Simulation summary

At the r2SCAN meta-GGA level, ScHf2N (P6_3/mmc, #194) (+2.4% uniaxial strain along [11-20]) (remark: doubtful) shows a shortest distance from Sc to its first shell of neighbours of 3.224 Å.
According to r2SCAN meta-GGA, AlGaSc2N4 (P2/m, #10) has a shortest distance from Sc to its first shell of neighbours of 2.188 Å and a longest distance from Sc to its first shell of neighbours of 2.238 Å.
According to r2SCAN meta-GGA, Sc7YSr4O16 (Pm, #6) has a shortest distance from Sc to its first shell of neighbours of 2.069 Å and a longest distance from Sc to its first shell of neighbours of 2.190 Å.
At the r2SCAN meta-GGA level, thortveitite-type Sc2Ge2O7 shows a shortest distance from Sc to its first shell of neighbours of 2.075 Å and a longest distance from Sc to its first shell of neighbours of 2.185 Å.